Simulation summary

orthorhombic Nb6AgHg3 [Amm2, no. 38] by PET-MAD-S 1.6 (machine-learned potential) -> formation energy from the elements 0.10 eV per atom
SrCO3 [P21/m] by PBEsol -> formation energy from the elements -2.37 eV per atom [measured: SrCO3 (Pnma): formation enthalpy = -1220.1 kJ/mol (298 K)]
monoclinic Zn3Ta2O8 [C2/c, no. 15] by PBEsol -> formation energy from the elements -2.24 eV per atom
tetragonal Ti2Si [I4/mcm, no. 140] by PET-OMat-S (machine-learned potential) -> formation energy from the elements -0.69 eV per atom
Fe5Ir4 [I4/mmm] by MACE-MPA-0 (machine-learned potential) (remark: not the ground state) -> formation energy from the elements 0.00 eV per atom
tetragonal ordered BaSi0.75Ge0.25N2 [P-4, no. 81] by PBEsol+D3(BJ) (remark: doubtful: it includes the strain energy of another functional's geometry) -> formation energy from the elements -1.12 eV per atom
monoclinic Ca2Pd2Bi [C2/c, no. 15] by r²SCAN -> formation energy from the elements -0.79 eV per atom
trigonal KGeO6I [P312, no. 149] by HSE06 -> formation energy from the elements -1.05 eV per atom
rhombohedral YZrTiNi9 [R3m, no. 160] by N12 -> formation energy from the elements -0.39 eV per atom
CdHg3As8 [C222] by PET-OMat-S (machine-learned potential) -> formation energy from the elements 0.04 eV per atom
Rh4PdAl5 [P4/mmm] by SevenNet-0 (machine-learned potential) -> formation energy from the elements -1.07 eV per atom
monoclinic MgSbSe2I [C2/m, no. 12] by r²SCAN -> formation energy from the elements -0.86 eV per atom
tetragonal GaB4P4Sb [I-4, no. 82] by PET-OMAD-S (machine-learned potential) -> formation energy from the elements -0.20 eV per atom
monoclinic Fe5Sn [C2/m, no. 12] by HSE06 (remark: doubtful: it includes the strain energy of another functional's geometry) -> formation energy from the elements -0.01 eV per atom
CsCuAs [C2/m] by PBEsol -> formation energy from the elements -0.26 eV per atom
In2AlGa2As4Bi [C2221] by optB88-vdW (remark: doubtful: it includes the strain energy of another functional's geometry) -> formation energy from the elements -0.20 eV per atom